Calculated properties

Formula	Space group	Case	Theory	Remark	Result	experimental value
Se (elemental selenium)	C2/m, #12	at a pressure of 1 GPa	GGA-PBE	-	⟨v_F⟩ 5.722 10⁵ m/s	-
ZrN (zirconium(III) nitride)	P6_3/mmc, #194	ε_biax = +1.5% in the (0001) plane	GGA-PBE	doubtful	⟨v_F⟩ 4.588 10⁵ m/s	-
Ag	Fm-3m	-	GGA-PBE	-	⟨v_F⟩ 13.88 10⁵ m/s; Hill shear modulus 27.57 GPa; Hill-averaged Young's modulus 75.19 GPa; elastic tensor component C11 111.6 GPa; elastic tensor component C12 81.95 GPa; elastic tensor component C44 41.72 GPa	shear modulus = 30.3 GPa (fcc), Young's modulus = 75.8 GPa (298 K), C11 = 124 GPa (A1, single crystal, 298 K, adiabatic), C12 = 89.7 GPa (single crystal, 293 K, isothermal), C44 = 46.1 GPa (fcc, 298 K)
ordered Hf0.5Zr0.5N	P-6m2, #187	-	PBEsol+SOC	doubtful	⟨v_F⟩ 4.701 10⁵ m/s	-
hcp cobalt metal	-	ε_biax = +0.8% in the (0001) plane	GGA-PBEsol	doubtful	⟨v_F⟩ 3.494 10⁵ m/s	-
ordered Si0.5Ge0.5	P6_3/mmc, #194	-	SCAN	-	⟨v_F⟩ 12.05 10⁵ m/s; total energy with respect to the Cm structure 427.0 meV per atom	-
B2 argentous fluoride	-	-	WC	-	⟨v_F⟩ 1.936 10⁵ m/s	-
hcp Ge	P63/mmc	-	LDA	doubtful	⟨v_F⟩ 14.56 10⁵ m/s; total energy with respect to the Pm-3m structure 89.72 meV per atom	-
MgPd3	Pm-3m	on the lattice of MgAg3	SCAN	doubtful	⟨v_F⟩ 2.973 10⁵ m/s	-
CoPtO2	R-3m, #166	-	revPBE	-	⟨v_F⟩ 5.808 10⁵ m/s	-
BiCd2	P6/mmm, #191	-	LAK	-	⟨v_F⟩ 9.508 10⁵ m/s	-
Bi2GaTl	P4/mmm, #123	under uniaxial strain of -0.8% in the [100] direction	GGA-PBEsol	doubtful	⟨v_F⟩ 6.332 10⁵ m/s	-
WC-type vanadium(III) nitride	-	-	optB88-vdW	-	⟨v_F⟩ 2.470 10⁵ m/s	-
ordered W0.5Mo0.5N	P3m1, #156	ε_biax = +2% in the (10-10) plane	r²SCAN	doubtful	⟨v_F⟩ 3.639 10⁵ m/s	-
hcp gold	P6_3/mmc, #194	ε_biax = +0.8% in the (11-20) plane	GGA-PBE	-	⟨v_F⟩ 12.67 10⁵ m/s; half-trace of the in-plane stress tensor (compression negative) -0.400 GPa	-
AgInS2 (silver indium disulfide)	P3m1, #156	-	LDA	doubtful	⟨v_F⟩ 2.407 10⁵ m/s	-